Computed values

Calculations on aqueous [VO2(O2)(OH)]²⁻ (roughly trigonal bipyramidal, singlet, ligand bound by 2 O; ligand, in any protonation state: peroxide) with ωB97M-V/SMD//B3LYP-D4 with no outer waters yield a lowest Wiberg bond order from V to the ligand's O of 0.56, a highest Wiberg bond order from V to the ligand's O of 0.64, a lowest Wiberg bond order from V to oxo of 1.57, a highest Wiberg bond order from V to oxo of 1.58 and a Wiberg bond order from V to hydroxide of 0.61.